Simulation summary

optB88-vdW//r2SCAN+rVV10 predicts that the reaction OH* + OctSH → C8H17S* + H2O (OctSH = 1-octanethiol) on OH-terminated amorphous Al2O3 (7.2 OH nm⁻²) (supercell area of 2.22 nm²) (remark: r2SCAN+rVV10 missed its lab check on barriers; a lower path may exist; one patch of a glass that a learned potential made; the slab has a lower form) has a barrier height measured from the adsorbed state of 1.18 eV and an ETS relative to the separated reactants of -0.32 eV.

HSE06-D3(BJ)//r2SCAN+rVV10 gives the etch step (*O)SiF3 + PF5(g) → *OPF4 + SiF4(g) (PF5 breaking the last Si-O back bond; once the site has reacted with 2 HF) on amorphous SiO2 with 4.1 OH per nm² (at the Si that starts bonded to F at 1.56, F at 1.57, F at 1.57 and O at 1.60 Å, whose 1.60 Å bond breaks, 1.45 nm² cell) (remark: r2SCAN+rVV10 missed its lab check on barriers; one patch of a glass that a learned potential made; one site of one small amorphous model; the surface is metastable, as it has a lower form) a barrier height ΔE‡ above the adsorbed pre-reaction complex of 1.38 eV, a TS energy relative to isolated reactants of 1.03 eV, a reverse activation energy relative to the adsorbed products of 1.17 eV and an effective activation energy Ea,eff (largest rise from any state to any subsequent state, desorption included) of 1.38 eV.

HSE06-D3(BJ)//r2SCAN+rVV10 predicts that the reaction OH* + HexSH → C6H13S* + H2O (HexSH = hexanethiol) on OH-terminated amorphous HfO2 (6.7 OH nm⁻²) (supercell area of 1.19 nm²) (remark: r2SCAN+rVV10 missed its lab check on barriers; a higher saddle may lie on the way; an approximate top, which may be no true saddle; one patch of a glass that a learned potential made) has a barrier height measured from the adsorbed state of 0.41 eV and an ETS relative to the separated reactants of -1.04 eV.

HSE06-D3(BJ)//r2SCAN+rVV10 with a ωB97M-V cluster correction predicts that the reaction SnCl2(g) + H* → SnHCl2* (insertion in a surface bond) at a surface Ge atom next to Ge on H:Si(001)-2×1 (simulation cell of area 2.36 nm²) (remark: not checked against measurements) has an intrinsic activation energy (adsorbed state to transition state) of 1.54 eV, a TS energy relative to isolated reactants of 0.84 eV, a ΔE‡_rev of 1.56 eV and an overall activation energy (maximum energy increase from any state to any later state) of 1.54 eV.

rev-vdW-DF2//r2SCAN+rVV10 predicts that the etch step (*N)2(*NH)SiCl + H2O(g) → (*N)2(*NH)Si(OH) + HCl(g) (H2O replacing Cl) on β-Si3N4(0001) with 6.0 × 10¹⁴ Cl/cm² and 6.0 × 10¹⁴ NH/cm² (in-plane cell area of 1.50 nm²) (remark: r2SCAN+rVV10 missed its lab check on barriers) has a barrier height ΔE‡ above the adsorbed pre-reaction complex of 1.25 eV, a TS energy relative to isolated reactants of 1.10 eV, a reverse activation energy relative to the adsorbed products of 1.57 eV and an effective activation energy Ea,eff (largest rise from any state to any subsequent state, desorption included) of 1.25 eV.

HSE06-D3(BJ)//r2SCAN+rVV10 predicts that the ligand transfer F* + Hhfac → hfac* + HF, which hands hfac to a top Hf atom (originally bonded to 6 F) on (-111) facet of HfF4 (cell area 1.78 nm²) (remark: r2SCAN+rVV10 missed its lab check on barriers) has a barrier height measured from the adsorbed state of 0.73 eV, a transition state energy with respect to the separated reactants of -0.20 eV, a reverse activation energy from the adsorbed products of 0.72 eV and an Ea,overall (largest rise from any state to a later one, incl. desorption) of 0.73 eV.

rev-vdW-DF2//r2SCAN+rVV10 predicts that the reaction Ti(NMe2)4 → Ti(NMe2)3* + NMe2* (with further changes of bonds; Ti(NMe2)4 = tetrakis(dimethylamido)titanium) on Cu2O(100) with 5.6 bridging OH/nm² (model of native copper oxide) (supercell area of 1.43 nm²) (remark: r2SCAN+rVV10 missed its lab check on barriers) has a barrier height measured from the adsorbed state of 0.79 eV and an ETS relative to the separated reactants of -0.10 eV.

HSE06-D3(BJ)//r2SCAN+rVV10 with a ωB97M-V cluster correction gives the etch step (*Si)3Si• + CH3Cl(g) → (*Si)3SiCl + CH3(g) (the dangling bond taking Cl from CH3Cl) on Si(111), with one F on each top Si atom (1.15 nm² cell) (remark: r2SCAN+rVV10 missed its lab check on barriers; semilocal DFT tends to lower or remove radicals' barriers) a barrier height measured from the adsorbed state of 0.53 eV, a transition state energy with respect to the separated reactants of 0.22 eV, a reverse activation energy from the adsorbed products of 0.80 eV and an Ea,overall (largest rise from any state to a later one, incl. desorption) of 0.53 eV.

r2SCAN+rVV10 gives the reaction MoCl5 → MoCl4* + Cl* at a full inhibitor layer of butyltrihydroxysilane (bound by Si(nBu)(OH)3 → SiC4H11O3* + ½ H2; 5.6 per nm²), less one molecule per cell, on clean TiN (100) facet (supercell area of 1.78 nm²) (remark: not checked against measurements; an unconfirmed saddle; the adsorbed precursor is ionized, so this holds only at about one per cell) a barrier height measured from the adsorbed state of 0.19 eV.

ωB97M-V//r2SCAN+rVV10 predicts that the reaction AcOH → OAc* + H* (by O-H scission; AcOH = acetic acid) on OH-terminated amorphous Ta2O5 (4.7 OH nm⁻²) (supercell area of 1.27 nm²) (remark: r2SCAN+rVV10 missed its lab check on barriers; one patch of a glass that a learned potential made; the slab has a lower form) has a barrier height measured from the adsorbed state of 0.44 eV and an ETS relative to the separated reactants of -1.10 eV.

r2SCAN+rVV10 gives the etch step *CoCl + *Cl → CoCl2(g) (the Co is an adatom, and takes Cl from the terrace) on Co(0001) with 7.1 Cl per nm² on its terrace (0.84 nm² cell) (remark: not checked against measurements) an activation energy Ea of 0.05 eV.

HSE06-D3(BJ)//r2SCAN+rVV10 gives the reaction P (second layer) + Ge (top layer) → P (top layer) + Ge (second layer) (direct exchange between the top two layers; the two bonded atoms swap places directly, with no adatom or vacancy to help) on clean Ge-terminated Si(001)-(2×1) (surface supercell of 2.36 nm²) (remark: not checked against measurements; its electronic state is in doubt) a reaction barrier of 2.11 eV and a backward reaction barrier of 2.22 eV.

r2SCAN+rVV10 predicts that the etch step (*Ge)2(*GeH)GeF + HF(g) + H2O(g) → (*Ge)2GeF2 + *GeH2 + H2O(g) (HF breaking the Ge-Ge dimer bond, with H2O as the proton's relay) on H/Ge(100)-(2×1) with H-Ge-Ge-H dimers (in-plane cell area of 1.28 nm²) (remark: this method missed its lab check on barriers) has a barrier height ΔE‡ above the adsorbed pre-reaction complex of 1.23 eV, a TS energy relative to isolated reactants of 0.24 eV and a reverse activation energy relative to the adsorbed products of 1.26 eV.

ωB97M-V//r2SCAN+rVV10 gives the reaction AsH3(g) + H* → AsH2* + H2(g) (exchange with a surface group; the molecule's H atom bonds to the surface group's H atom, and the rest of the molecule stays on the surface) at a surface P atom on H-covered GaP(001)-2×2 (one H on each dimer, 1.18 nm² cell) (remark: not checked against measurements) a ΔE‡ (from the adsorbed state) of 1.92 eV, an ETS relative to separated reactants of 1.59 eV, a reverse activation energy from the adsorbed products of 1.09 eV and an Ea,overall incl. desorption (largest energy increase from any state to a later one) of 1.92 eV.

r2SCAN+rVV10 gives the ligand transfer O* + CCl4 → O-CCl3* + Cl*, which hands Cl to a top Ga atom (originally bonded to 3 O) on bare (010) surface of β-Ga2O3 (cell area 1.37 nm²) (remark: not checked against measurements; its electronic state is in doubt; the path was followed in a higher electronic state; the surface is metastable, as it has a lower form) a barrier height measured from the adsorbed state of 0.43 eV, a transition state energy with respect to the separated reactants of -0.49 eV, a backward reaction barrier of 2.50 eV and an overall energy barrier (largest energy rise from any state to any later state) of 0.43 eV.

r2SCAN+rVV10 gives the reaction WF6 → WF5* + F* (dissociative adsorption) on bare Ru(0001) (1.01 nm² cell) (remark: this method missed its lab check on barriers; a higher saddle may lie on the way; the saddle covers only a later part of the step) a ΔE‡ (from the adsorbed state) of 0.03 eV, an ETS relative to separated reactants of -1.26 eV and a backward reaction barrier of 0.23 eV.